First-principles data

clean (110)-oriented NiAl surface, Cl atom (bonded to Ga) of intact adsorbed GaCl3, surface coverage 1.08 nm⁻²; r2SCAN on r2SCAN+rVV10 geometries (remark: at best metastable, as a reacted form is lower); Bader charge on Cl in the ground state -0.57 e; final-state partial charge on Cl from Bader analysis, including the charge of the core hole 0.06 e; screening electrons gained by the adsorbate with the core hole (Bader count, which overstates charge transfer) 0.61
(101) face of alpha-cristobalite SiO₂ carrying 4.9 hydroxyls per square nanometre as single silanols, Cl atom (in Cl3HHfLaO2; bonded to Hf; one of 2 alike) of the adsorbed product of the step La-O-H* + HfCl4 → La-O-HfCl3* + HCl (earlier: LaCp3 binds at O-H and loses Cp as CpH, then H2O replaces the grafted group's Cp with OH, releasing CpH (twice)), surface coverage 0.61 nm⁻²; r2SCAN on r2SCAN+rVV10 geometries (remark: the product may have lower forms); Bader charge on Cl in the ground state -0.65 e; final-state partial charge on Cl from Bader analysis, including the charge of the core hole 0.10 e; screening electrons gained by the adsorbate with the core hole (Bader count, which overstates charge transfer) 0.09; spread of the Cl 2p3/2 initial-state shifts across like atoms (highest minus lowest) 0.15 eV
CuAl₂ (I4/mcm, no. 140), Clᵢ diffusion, at the highest saddle for diffusion along [001], Cl next to 2 Al, host Al displaced off the lattice sites; DFT (r2SCAN); QTAIM atomic charge q(Cl) -1.16 e; chlorine atomic volume V from Bader partitioning 19.2 Å3
amorphous Si₃N₄ with areal densities of 4.3 × 10¹⁴ NH₂/cm² and 4.3 × 10¹⁴ NH/cm², Cl atom (bonded to Zr; one of 4 alike) of intact adsorbed ZrCl4, surface coverage 0.86 nm⁻²; r2SCAN on r2SCAN+rVV10 geometries (remark: one small patch, and a learned potential made the glass; the surface is metastable, as it has a lower form); Bader charge on Cl in the ground state -0.67 e; final-state partial charge on Cl from Bader analysis, including the charge of the core hole 0.03 e; screening electrons gained by the adsorbate with the core hole (Bader count, which overstates charge transfer) 0.16; spread of the Cl 2p3/2 initial-state shifts across like atoms (highest minus lowest) 0.23 eV
clean α-Al₂O₃(0001) slab, Cl atom (in Cl5Si2; bonded to Si, and to Al of the surface; Cl-Si 2.39 Å, Cl-surface Al 2.39 Å) of reacted Si2Cl6 (split into Cl5Si2 (on Al and O) and Cl (on Al)), surface coverage 0.73 nm⁻²; r2SCAN on r2SCAN+rVV10 geometries (remark: other products may be lower); Bader charge on Cl in the ground state -0.75 e; final-state partial charge on Cl from Bader analysis, including the charge of the core hole -0.04 e; screening electrons gained by the adsorbate with the core hole (Bader count, which overstates charge transfer) 0.16
bare NiSi (010) substrate (Pnma axes, b < a, c), Cl atom (bonded to Si of the surface; one of 2 alike) of reacted WCl6 (split into Cl4W (on Ni and Si) and 2 × Cl (on Si)), surface coverage 0.89 nm⁻²; r2SCAN on r2SCAN+rVV10 geometries (remark: the thin slab distorts; the surface is metastable, as it has a lower form; other products may be lower); Bader charge on Cl in the ground state -0.74 e; final-state partial charge on Cl from Bader analysis, including the charge of the core hole -0.07 e; screening electrons gained by the adsorbate with the core hole (Bader count, which overstates charge transfer) 0.49
β-Ga2O3 (C2/m), Cl on O's site next to N on O's site, charge 0, on the O site with 3 Ga at 1.84 to 1.94 Å and the O site with 4 Ga at 1.87 to 2.07 Å, atom: Cl with 3 Ga at 2.23 to 2.44 Å and 2 O at 2.82 Å, part of the defect; DFT (r2SCAN); ground-state Bader charge of Cl -0.65 e
dimerized (100) surface of Si₀.₅Ge₀.₅ with (2×1) periodicity and one hydrogen atom adsorbed on each dimer atom, Cl atom (in Cl3Ge; bonded to Ge; one of 3 alike) of reacted GeCl4 (split into Cl3Ge (on Ge) and Cl (on Si)), surface coverage 0.82 nm⁻²; r2SCAN on r2SCAN+rVV10 geometries (remark: one random arrangement of the alloy; other products may be lower); Bader charge on Cl in the ground state -0.52 e; final-state partial charge on Cl from Bader analysis, including the charge of the core hole 0.11 e; screening electrons gained by the adsorbate with the core hole (Bader count, which overstates charge transfer) 0.33; spread of the Cl 2p3/2 initial-state shifts across like atoms (highest minus lowest) 0.11 eV
bare Cu(111) slab, Cl atom (bonded to 3 Cu of the surface; one of 3 alike) of reacted PCl3 (split into P (on Cu) and 3 × Cl (on Cu)), surface coverage 1.14 nm⁻²; r2SCAN on r2SCAN+rVV10 geometries (remark: other products may be lower); Bader charge on Cl in the ground state -0.52 e; final-state partial charge on Cl from Bader analysis, including the charge of the core hole -0.01 e; screening electrons gained by the adsorbate with the core hole (Bader count, which overstates charge transfer) 0.61; spread of the Cl 2p3/2 initial-state shifts across like atoms (highest minus lowest) 0.11 eV
bare Ir(111) slab, Cl atom (bonded to 3 Ir of the surface; one of 2 alike) of the adsorbed product of the step TiCl3* → TiCl2* + Cl* (earlier: TiCl4 dissociates at its bond to Cl), surface coverage 0.98 nm⁻²; r2SCAN on r2SCAN+rVV10 geometries (remark: the product may have lower forms); Bader charge on Cl in the ground state -0.35 e; final-state partial charge on Cl from Bader analysis, including the charge of the core hole 0.02 e; screening electrons gained by the adsorbate with the core hole (Bader count, which overstates charge transfer) 0.69
MgO(111) (hydroxylated, bridging OH: 13.1 nm⁻²), Cl atom (in ClMoO2; bonded to Mo; accepting an H bond from O) of the adsorbed product of the step O-H* + MoO2Cl2 → O-MoO2Cl* + HCl, surface coverage 1.09 nm⁻²; r2SCAN on r2SCAN+rVV10 geometries (remark: the product may have lower forms); Bader charge on Cl in the ground state -0.64 e; final-state partial charge on Cl from Bader analysis, including the charge of the core hole 0.06 e; screening electrons gained by the adsorbate with the core hole (Bader count, which overstates charge transfer) 0.25
clean (110)-oriented RuAl surface, Cl atom (bonded to Al and 2 Ru of the surface) of reacted SiH2Cl2 (split into ClSi (on Ru), 2 × H (on Ru) and Cl (on Al and Ru)), surface coverage 1.00 nm⁻²; r2SCAN on r2SCAN+rVV10 geometries (remark: other products may be lower); Bader charge on Cl in the ground state -0.63 e; final-state partial charge on Cl from Bader analysis, including the charge of the core hole -0.11 e; screening electrons gained by the adsorbate with the core hole (Bader count, which overstates charge transfer) 0.57
distorted form of the adsorbate-free c-TaN(100) surface, Cl atom (bonded to Al) of intact adsorbed AlCl3, surface coverage 0.65 nm⁻²; r2SCAN on r2SCAN+rVV10 geometries (remark: the thin slab distorts; the surface is metastable, as it has a lower form); Bader charge on Cl in the ground state -0.82 e; final-state partial charge on Cl from Bader analysis, including the charge of the core hole -0.05 e; screening electrons gained by the adsorbate with the core hole (Bader count, which overstates charge transfer) 0.36
(0001) surface of AlN with three fluorine atoms for every four outermost aluminum atoms, Cl atom (bonded to Al of the surface) of reacted SiCl4 (split into Cl3Si (on F) and Cl (on Al)), surface coverage 1.00 nm⁻²; r2SCAN on r2SCAN+rVV10 geometries (remark: the slab has an unscreened polarization field; other products may be lower); Bader charge on Cl in the ground state -0.81 e; final-state partial charge on Cl from Bader analysis, including the charge of the core hole -0.03 e; screening electrons gained by the adsorbate with the core hole (Bader count, which overstates charge transfer) 0.18
bare Rh(111) slab, Cl atom (in Cl4Mo; bonded to Mo, and to 2 Rh of the surface; one of 2 alike) of the adsorbed product of the step MoCl5 → MoCl4* + Cl*, surface coverage 1.01 nm⁻²; r2SCAN on r2SCAN+rVV10 geometries (remark: the product may have lower forms); Bader charge on Cl in the ground state -0.51 e; final-state partial charge on Cl from Bader analysis, including the charge of the core hole -0.04 e; screening electrons gained by the adsorbate with the core hole (Bader count, which overstates charge transfer) 0.69
bare Ru(0001) slab, Cl atom (in C2H6ClSi; bonded to Si, and to Ru of the surface) of reacted SiMe2Cl2 (split into C2H6ClSi (on Ru) and Cl (on Ru)), surface coverage 0.99 nm⁻²; r2SCAN on r2SCAN+rVV10 geometries (remark: other products may be lower); Bader charge on Cl in the ground state -0.67 e; final-state partial charge on Cl from Bader analysis, including the charge of the core hole -0.08 e; screening electrons gained by the adsorbate with the core hole (Bader count, which overstates charge transfer) 0.65
hydroxylated m-HfO₂(1̄11) slab with 2.3 singly coordinated and 2.3 bridge-bonded OH groups per nm² of surface, Cl atom (bonded to Si, and to Hf of the surface; one of 3 alike) of intact adsorbed Si2Cl6, surface coverage 0.76 nm⁻²; r2SCAN on r2SCAN+rVV10 geometries (remark: partly dissociated, with a bond stretched by over 18%; at best metastable, as a reacted form is lower); Bader charge on Cl in the ground state -0.70 e; final-state partial charge on Cl from Bader analysis, including the charge of the core hole 0.00 e; screening electrons gained by the adsorbate with the core hole (Bader count, which overstates charge transfer) 0.20; spread of the Cl 2p3/2 initial-state shifts across like atoms (highest minus lowest) 0.34 eV
clean C54 TiSi₂(001) surface, Cl atom (bonded to Al, and to Ti of the surface; one of 3 alike) of intact adsorbed AlCl3, surface coverage 0.64 nm⁻²; r2SCAN on r2SCAN+rVV10 geometries (remark: the thin slab distorts; the surface is metastable, as it has a lower form; at best metastable, as a reacted form is lower; a bond of the surface opens); Bader charge on Cl in the ground state -0.77 e; final-state partial charge on Cl from Bader analysis, including the charge of the core hole -0.09 e; screening electrons gained by the adsorbate with the core hole (Bader count, which overstates charge transfer) 0.47; spread of the Cl 2p3/2 initial-state shifts across like atoms (highest minus lowest) 0.15 eV
hydroxylated monoclinic ZrO₂(1̄11) surface (4.5 bridging OH/nm²), Cl atom (in Cl2HHfO; bonded to Hf) of the adsorbed product of the step O-HfCl3* + H2O → O-HfCl2(OH)* + HCl (earlier: HfCl4 binds at O-H and loses Cl as HCl), surface coverage 0.75 nm⁻²; r2SCAN on r2SCAN+rVV10 geometries (remark: the product may have lower forms); Bader charge on Cl in the ground state -0.68 e; final-state partial charge on Cl from Bader analysis, including the charge of the core hole 0.09 e; screening electrons gained by the adsorbate with the core hole (Bader count, which overstates charge transfer) 0.23
pristine p(2×2)-reconstructed Si(100) with buckled dimers, Cl atom (bonded to P; one of 3 alike) of intact adsorbed PCl3, surface coverage 0.85 nm⁻²; r2SCAN on r2SCAN+rVV10 geometries (remark: at best metastable, as a reacted form is lower; less sure, as electrons probably drifted into a level that the hole pulls down); final-state partial charge on Cl from Bader analysis, including the charge of the core hole 0.06 e; screening electrons gained by the adsorbate with the core hole (Bader count, which overstates charge transfer) 0.50
gaseous carbon tetrachloride (CCl4), Cl atom (bonded to C; one of 4 alike), free molecule; r2SCAN on r2SCAN+rVV10 geometries; Bader charge on Cl in the ground state -0.14 e; final-state partial charge on Cl from Bader analysis, including the charge of the core hole 0.34 e
bare Pt(111) slab, Cl atom (in Cl3Hf; bonded to Hf; one of 2 alike) of the adsorbed product of the step HfCl4 → HfCl3* + Cl*, surface coverage 0.94 nm⁻²; r2SCAN on r2SCAN+rVV10 geometries (remark: the program warned about the relaxation's electronic state; the product may have lower forms); Bader charge on Cl in the ground state -0.59 e; final-state partial charge on Cl from Bader analysis, including the charge of the core hole 0.06 e; screening electrons gained by the adsorbate with the core hole (Bader count, which overstates charge transfer) 0.52
bare a-InGaZnO₄ surface, Cl atom (bonded to 2 Zn of the surface) of reacted HCl (split into Cl (on Zn) and H (on O)), surface coverage 0.86 nm⁻²; r2SCAN on r2SCAN+rVV10 geometries (remark: one small patch, and a learned potential made the glass; other products may be lower); Bader charge on Cl in the ground state -0.62 e; final-state partial charge on Cl from Bader analysis, including the charge of the core hole 0.07 e; screening electrons gained by the adsorbate with the core hole (Bader count, which overstates charge transfer) 0.31
bare W(110) slab, Cl atom (bonded to 3 W of the surface; one of 2 alike) of reacted SiH2Cl2 (split into SiH2 (on W) and 2 × Cl (on W)), surface coverage 0.88 nm⁻²; r2SCAN on r2SCAN+rVV10 geometries (remark: other products may be lower); Bader charge on Cl in the ground state -0.63 e; final-state partial charge on Cl from Bader analysis, including the charge of the core hole -0.13 e; screening electrons gained by the adsorbate with the core hole (Bader count, which overstates charge transfer) 0.56; spread of the Cl 2p3/2 initial-state shifts across like atoms (highest minus lowest) 0.06 eV
(0001) face of hexagonal-phase La₂O₃ after hydroxylation, with OH at an areal density of 10.0 nm⁻², Cl atom (in ClMoO2; bonded to Mo) of the adsorbed product of the step O-H* + MoO2Cl2 → O-MoO2Cl* + HCl, surface coverage 0.83 nm⁻²; r2SCAN on r2SCAN+rVV10 geometries (remark: one of several forms of this termination; the surface is metastable, as it has a lower form; the product may have lower forms); Bader charge on Cl in the ground state -0.66 e
bare Mo(110) slab, Cl atom (in Cl3Ta; bonded to Ta) of reacted TaCl5 (split into Cl3Ta (on Mo) and 2 × Cl (on Mo)), surface coverage 0.89 nm⁻²; r2SCAN on r2SCAN+rVV10 geometries (remark: other products may be lower; a charge-transfer final state, so the main line may lie higher); final-state partial charge on Cl from Bader analysis, including the charge of the core hole 0.01 e; screening electrons gained by the adsorbate with the core hole (Bader count, which overstates charge transfer) 0.87
RuSi (Pm3̄m, no. 221), Cl bound to the Ru vacancy, chlorine with 6 Si and 2 Ru in its coordination shell; DFT (r2SCAN); QTAIM atomic charge q(Cl) -0.96 e; chlorine atomic volume V from Bader partitioning 14.7 Å3
Ru₂Al₃ (I4/mmm, no. 139), Cl bound to the Al vacancy, most stable Al vacancy site, Cl with 4 Ru and 5 Al neighbors; DFT (r2SCAN); QTAIM atomic charge q(Cl) -0.69 e; chlorine atomic volume V from Bader partitioning 14.2 Å3
clean (100)-oriented TiN surface, Cl atom (bonded to Zr, and to Ti of the surface; one of 4 alike) of intact adsorbed ZrCl4, surface coverage 0.86 nm⁻²; r2SCAN on r2SCAN+rVV10 geometries; Bader charge on Cl in the ground state -0.70 e; final-state partial charge on Cl from Bader analysis, including the charge of the core hole -0.06 e; screening electrons gained by the adsorbate with the core hole (Bader count, which overstates charge transfer) 0.63
added chlorine atom in amorphous Ru₅₀Ta₅₀, in one cell, at the highest saddle of the easiest endless path, with nearby atoms Ru 2.32, Ta 2.39, Ru 2.49, Ru 2.50, Ta 2.60, Ta 2.61 Å away; DFT (r2SCAN) (remark: a learned potential made the glass); Bader charge QB of chlorine -0.81 e; approx. partial volume V_Cl 20.7 Å3; greatest distance moved by a host atom (one of the ruthenium atoms) 1.07 Å
clean anatase TiO₂(101), Cl atom (bonded to Ti of the surface) of the adsorbed product of the step MoO2Cl2 → MoO2Cl* + Cl*, surface coverage 0.86 nm⁻²; r2SCAN on r2SCAN+rVV10 geometries (remark: the product may have lower forms); Bader charge on Cl in the ground state -0.54 e; final-state partial charge on Cl from Bader analysis, including the charge of the core hole 0.09 e; screening electrons gained by the adsorbate with the core hole (Bader count, which overstates charge transfer) 0.30
an extra Cl atom in amorphous WN, in one cell, at the most stable site, with nearby atoms W 2.40, W 2.40, N 2.52, N 2.68, W 3.05 Å away; DFT (r2SCAN) (remark: a most stable site has a host atom moved to another place, and a lower one may have been missed; a learned potential made the glass); Bader charge QB of chlorine -0.62 e; approx. partial volume V_Cl 12.0 Å3; greatest distance moved by a host atom (one of the tungsten atoms) 1.59 Å